When La on Al's site next to Y on Al's site in α-Al2O3 (space group R-3c) (charge +2, spin 1, about C1 symmetry, nucleus: Al with 5 O at 1.78 to 2.01 Å, 2.28 Å from the atom with the most spin) is calculated with r²SCAN on HSE06 geometries (remark: the isotropic part lacks core polarization), the isotropic component of the aluminum-27 hyperfine interaction is -7.16 MHz and the b(²⁷Al) = (A∥ − A_iso)/2 is -0.21 MHz.
When Hf on Al's site next to O on N's site in wurtzite AlN (space group P63mc) (charge +1, spin 1/2, about C1 symmetry, nucleus: Al with 3 N at 1.89 to 1.90 Å and 1 O at 2.02 Å, 2.97 Å from the atom with the most spin) is calculated with HSE06 hybrid DFT (remark: the isotropic part lacks core polarization), the isotropic component of the aluminum-27 hyperfine interaction is 85.0 MHz and the b(²⁷Al) = (A∥ − A_iso)/2 is 14.0 MHz.